aqueous reaction Ge(OH)₃-OH + H₃PO₄ (Ge-O bond cleavage), 3 additional explicit water molecules, 1 M etchant, associative mechanism by B3LYP-D4/C-PCM (remark: this method missed its lab check) → Gibbs free energy increase at 25 °C between the two points that define the ωB97M-V barrier 34.4 kJ mol⁻¹
cubic boron arsenide (F-43m), Fe_B, charge state +1 by r2SCAN meta-GGA → distance between Fe and its 4 nearest As neighbours 2.21 Å, stretching force constant between iron and each of its 4 nearest arsenic atoms 13.0 eV/Å²
clean W(110), Mo(CO)6 adsorbed on a full inhibitor layer of acetic acid (bound by AcOH → C2H3O2* + ½ H2; 7.4 per nm²), less one molecule per cell,, 1.48 nm² of surface per supercell by rev-vdW-DF2//r2SCAN+rVV10 (remark: not checked against measurements) → molecular E_ads, negative for exothermic adsorption -0.31 eV
clean (0001) face of Al₂O₃ in the alpha phase, C atom (bonded to 3 H and N; one of 4 alike) of intact adsorbed Zr(NEtMe)4, adsorbed at a surface density of 0.73 × 10¹⁴ per cm² by HSE06 ΔSCF on r2SCAN+rVV10 geometries (remark: its lab check passed, but had no case like this) → C 1s binding energy (referenced to the vacuum level of the adsorbate-free surface, calibrated to one measured line) 290.52 eV